Fe3 Mn1 Ni4 (I4/mmm, tetragonal) by LDA -> MAE (positive for easy axis) 0.061 meV per atom, K<sub>u</sub> 0.951 MJ/m³, orbital magnetic moment μ<sub>L</sub> of the most magnetic species 0.019 μ_B, ν (Hill average) 0.284, polycrystalline longitudinal sound velocity 6.535 km s⁻¹, polycrystalline transverse sound velocity 3.591 km s⁻¹
Cu2 Mn1 Zn2 Zr1 (Imm2, orthorhombic) by LDA -> MAE (positive for easy axis) 0.000 meV per atom, K<sub>u</sub> -0.001 MJ/m³, orbital magnetic moment μ<sub>L</sub> of the most magnetic species 0.035 μ_B, energy relative to the composition-weighted average of ZrMnZn<sub>4</sub> and ZrMnCu<sub>4</sub> in their F-43m forms -23.97 meV per atom, ν (Hill average) 0.292, polycrystalline longitudinal sound velocity 5.433 km s⁻¹
fcc Co(111), 18.0 Å film by LDA (remark: doubtful) -> MAE (positive for easy axis) 0.029 meV per atom, magnetocrystalline anisotropy energy per unit film area (positive for an easy axis) 0.806 mJ/m²
Mn1 Te2 (P-3m1, trigonal), 2D form, 1 layer by rVV10 (remark: doubtful) -> MAE (positive for easy axis) 0.205 meV per atom